Within OFR2, a substitutional Ca impurity at the Cr site (CaCr) in Cu3Au-type CrPt₃ (1-in-8 replacement) (remark: doubtful: it includes the strain energy of another functional's geometry) is found to have a substitution energy of -0.67 eV.
A substitutional O impurity at the C site (OC) in rhombohedral nickel carbide (1-in-8 replacement) was studied in HSE06 (remark: doubtful: it includes the strain energy of another functional's geometry), where its substitution energy equals -0.58 eV.
A substitutional Nb impurity at the W site (NbW) in Sc₂WRh₉ [P4/mmm, #123] (1-in-4 replacement) was studied in GGA-PBEsol, where its substitution energy equals -0.87 eV.
Within r2SCAN+rVV10, Au substituting for Rh in V6RhGa [Pm-3] (1 in 4) is found to have a substitution energy of 1.13 eV.
Within r2SCAN+D4, a substitutional Cs impurity at the K site (CsK) (next to 4 Bi, 1 K and 6 Na) in ordered K₁.₅Na₁.₅Bi [P3m1, #156] (1-in-12 replacement) is found to have a substitution energy of 0.34 eV.
Within GGA-PBEsol, a substitutional Te impurity at the vanadium site (Te(V)) in scheelite-type scandium vanadate (1-in-4 replacement) is found to have a substitution energy of 5.95 eV.
Within HSE06, a substitutional Hf impurity at the Ta site (HfTa) (site 1 of 3) in ordered Ta₀.₇₅Nb₁.₂₅C [P3m1, #156] (1-in-12 replacement) (remark: doubtful: it includes the strain energy of another functional's geometry) is found to have a substitution energy of 0.11 eV.
Within LDA, Ni substituting for Co in MnCo2Sn [Fm-3m] (1 in 16) (remark: doubtful: it includes the strain energy of another functional's geometry) is found to have a substitution energy of 0.11 eV.
Cu substituting for Pd in HfCoPdIn [F-43m] (1 in 8) was studied in PET-OMat-S (machine-learned potential), where its substitution energy equals 1.03 eV.
A substitutional In impurity at the Pd site (InPd) in PdCo₃SiGe₃ [Cm, #8] (1-in-4 replacement) was studied in r²SCAN, where its substitution energy equals 1.75 eV.
A substitutional Bi impurity at the Si site (BiSi) in Sc₂Rh₅B₂Si [P4/mbm, #127] (1-in-4 replacement) was studied in vdW-DF2 (remark: doubtful: it includes the strain energy of another functional's geometry), where its substitution energy equals 2.21 eV.
Within r²SCAN, a substitutional Ru impurity at the Cr site (RuCr) in cubic Laves phase TaCr₂ (1-in-16 replacement) is found to have a substitution energy of -0.31 eV.